First-principles data

1. TiVF6 (Fm-3m): r²SCAN+U electron density of states mass 7.5 m_e, effective density of conduction states at 300 K 5.1e+20 per cm³, distance to the next conduction band of its spin 0.02 eV, distance to the conduction bottom of the other spin 0.45 eV, hole mass 6.8 m_e, hole density of states mass 21 m_e
2. Li₄BiGaO₆ (C2): r2SCAN meta-GGA nearest neighbours (Ga–O) 2.00 Å, nearest neighbours (Li–O) 2.06 Å, nearest neighbours (Bi–O) 2.09 Å
3. Sc₃Hf₃TaN₈ (R3̄m): r2SCAN meta-GGA calculated band gap with spin-orbit coupling 0.00 eV
4. K₂PmErTe₄ (P2/m): r²SCAN+rVV10 energy of formation -1.65 eV per atom
5. RbMnAsO (Pmc21): r2SCAN meta-GGA mean electron mass 0.55 electron masses
6. MgCo₆Ge₆ (P6/mmm): r2SCAN meta-GGA (remark: metallic, and in good metals electrons carry most of the heat) bulk over shear modulus 1.73, longitudinal sound speed 6.19 km/s, transverse sound speed 3.54 km/s, mean sound speed 3.93 km/s, Debye temperature 501 K, minimum lattice thermal conductivity 1.4 W/(m K)
7. Rb₂TiP₂ (Ibam): r²SCAN+rVV10 distance to the next valence band 0.83 eV
8. PdCuAu₂ (P4/mmm): r2SCAN meta-GGA electrons per atom (filled shells, Pd 4d) 9.5, band centre from the Fermi level (filled shells, Pd 4d) -2.13 eV, electrons per atom (filled shells, Cu 3d) 9.8, band centre from the Fermi level (filled shells, Cu 3d) -2.41 eV, electrons per atom (filled shells, Au 5d) 9.7, band centre from the Fermi level (filled shells, Au 5d) -4.37 eV
9. Na₂Sc₂NpS₆ (C2/m): r2SCAN meta-GGA electrons per atom (filled shells, Sc 3d) 1.6, electrons per atom (filled shells, Np 6d) 2.4, electrons per atom (filled shells, Np 5f) 3.9, band centre from the valence band top (filled shells, Np 5f) -0.53 eV, electrons per atom (filled shells, S 3p) 4.8, band centre from the valence band top (filled shells, S 3p) -2.05 eV
10. Cu₄ScS₄ (I4̄2m): r2SCAN meta-GGA absorption of a small sphere in water (400 to 700 nm) 2.4 μm²/μm³, absorption of a small sphere in water (700 to 1350 nm) 6.5 μm²/μm³
11. BaZnIn₂Al (I4̄m2): r2SCAN meta-GGA width of hyperbolic range 0.00 eV, mean interband ε2 from 800 to 2500 nm 21
12. RuRh₃Pt₄ (C2/m): r2SCAN meta-GGA absorption of a small sphere in water (400 to 700 nm) 7.2 μm²/μm³, absorption of a small sphere in water (700 to 1350 nm) 1.4 μm²/μm³
13. calcium metasilicate-walstromite: GW (G0W0 from r²SCAN) calculated least direct gap 7.98 eV, quasiparticle weight at valence top 0.80, quasiparticle weight at conduction bottom 0.87
14. goosecreekite (CaAl₂Si₆O₁₆·5H₂O): r2SCAN meta-GGA bulk over shear modulus 1.65, longitudinal sound speed 6.55 km/s, transverse sound speed 3.79 km/s, mean sound speed 4.21 km/s, Debye temperature 558 K, minimum lattice thermal conductivity 1.6 W/(m K)
15. HgSb₂Se₄ (C2/m): r²SCAN+rVV10 energy of formation -0.28 eV per atom
16. LaAu₆Ga₄ (P6̄m2): r2SCAN meta-GGA energy of formation -0.44 eV per atom